Computed values

Task: estimate the r²SCAN result for a neutral Ti vacancy in TiNbMo2 in Fm-3m (32-atom cell, from the pure elements).
Answer: defect formation energy 3.6 eV

Q: What does r²SCAN give for a neutral Sn vacancy in cubic RuSn in Pm-3m, No. 221 (supercell of 32 atoms, under tin-rich conditions) (remark: doubtful)?
A: The defect formation energy is 1.2 eV.

Q: What does GGA-PBEsol give for neutral C at an interstitial site in tetragonal HfRuGa5 in P4/mmm, No. 123 (28-atom cell, chemical potentials of the pure elements)?
A: The defect formation energy is 1.5 eV.

Task: estimate the HSE result for a neutral native Ag interstitial in monoclinic Ag4GaSn in C2/m, No. 12 (24-atom cell, chemical potentials of the pure elements) (remark: doubtful: it includes the strain energy of another functional's geometry).
Answer: defect formation energy 1.0 eV

Q: What does GGA-PBEsol give for a neutral native Ca interstitial in tetragonal Ba2CaAu in P4/mmm, No. 123 (32-atom cell, chemical potentials of the pure elements)?
A: The defect formation energy is 1.5 eV.

Q: What does HSE give for neutral antisite Zn on the Au sublattice in rhombohedral BaAuZnIn in R3m, No. 160 (32-atom cell, chemical potentials of the pure elements) (remark: doubtful: it includes the strain energy of another functional's geometry)?
A: The defect formation energy is 0.9 eV.

Task: estimate the HSE result for a neutral Al vacancy (site 1 of 2) in ScInAl2N4 in Pmm2 (32-atom cell, from the pure elements) (remark: doubtful: it includes the strain energy of another functional's geometry).
Answer: defect formation energy 9.1 eV

Q: What does HSE give for a neutral O vacancy (6-fold site) in Sr2CrTaO6 in I4/m (30-atom cell, from the pure elements) (remark: not the ground state; doubtful: it includes the strain energy of another functional's geometry)?
A: The defect formation energy is 5.9 eV.

Q: What does MACE-MPA-0 (machine-learned potential) give for neutral antisite Ni on the Cu sublattice in monoclinic Ru2NiCu in P2/m, No. 10 (32-atom cell, chemical potentials of the pure elements)?
A: The defect formation energy is -0.4 eV.

Task: estimate the r²SCAN result for a neutral Pt-on-Zn antisite in HfRhPtZn in I-4m2 (32-atom cell, from the pure elements).
Answer: defect formation energy -0.2 eV

Task: estimate the GGA-PBEsol result for a neutral Nb interstitial in Ti2TaNbC3 in R3m (28-atom cell, from the pure elements).
Answer: defect formation energy 5.0 eV

Task: estimate the TM result for a neutral Ru-on-Hf antisite in HfRuRhIn in F-43m (32-atom cell, from the pure elements) (remark: doubtful: it includes the strain energy of another functional's geometry).
Answer: defect formation energy 3.8 eV